First-principles data

crystal & space group & case & functional & result & experiment \\
\hline
Ac4Be3O9 & Amm2 & - & r²SCAN & formation energy per atom -3.28 eV per atom & - \\
monoclinic BiLi$_{8}$O$_{12}$Pb$_{2}$Tl & C2 & - & r²SCAN & electron polaron level below the CBM 1.36 eV; self-trapping energy of the electron polaron 0.22 eV & - \\
monoclinic Co$_{2}$MnN$_{3}$ & Cc & - & r²SCAN & formation energy per atom -0.10 eV per atom & - \\
SnHgCu$_2$Te$_4$ & Pnma & - & a learned potential, on a structure that the potential relaxed and DFT didn't & MLIP-relaxed volume (no DFT relaxation) 29.45 Å³/atom; energy of formation ΔE$_{f}$ from a machine-learned interatomic potential at the geometry optimized with that potential rather than DFT -0.179 eV per atom; energy relative to competing phases from a machine-learning potential, on a geometry optimized with the potential but not with DFT 29 meV per atom & - \\
Sr4MgSiTe2Se & P63/mmc & - & r²SCAN & crystal density 4.18 g/cm^3; formation energy with respect to competing phases 42 meV per atom; cohesive energy 3.84 eV per atom & - \\
orthorhombic B$_{4}$WY & Cmmm & - & r2SCAN+rVV10 & calculated energy band gap 0.00 eV & - \\
monoclinic N$_{11}$Zr$_{9}$ & Cm & spin-unpolarized & r²SCAN & formation energy per atom -1.74 eV per atom & - \\
trigonal HgOTi$_{2}$ & P-3m1 & - & r²SCAN & K$_{0}$ 144 GPa & - \\
4H-ZnSe & P63mc & - & HSE & calculated minimum direct band gap 2.50 eV & ZnSe (F-43m): band gap = 2.6 eV (300 K) \\
RhTi4Se8 & P-3m1 & - & r²SCAN & crystal density 5.76 g/cm^3; formation energy with respect to competing phases 10 meV per atom; cohesive energy 4.61 eV per atom; DOS at the Fermi level 0.48 per eV per atom & - \\
monoclinic BiO$_{12}$Sb$_{2}$Ta$_{3}$ & C2/c & - & r²SCAN & crystal density 7.94 g/cm^3; formation energy with respect to competing phases 3 meV per atom; cohesive energy 6.02 eV per atom & - \\
orthorhombic IrLaS$_{3}$ & Pnma & - & HSE & calculated energy band gap 1.46 eV & - \\